First-principles data

Q: What does r²SCAN give for PbLi₁₀Si₂O₁₀ (#12)?
A: The smallest splitting between the lowest and next conduction bands near the conduction band minimum is 0.80 eV, the minimum VB1–VB2 splitting over states near the VBM is 0.43 eV, the splitting between the spin-up and spin-down conduction band minima is 0.00 eV and the depth of the highest opposite-spin valence state below the valence band maximum is 0.00 eV.

Q: What does r²SCAN give for tetragonal Nb₂Bi₂PbO₉?
A: The smallest splitting between the lowest and next conduction bands near the conduction band minimum is 0.00 eV and the minimum VB1–VB2 splitting over states near the VBM is 0.66 eV.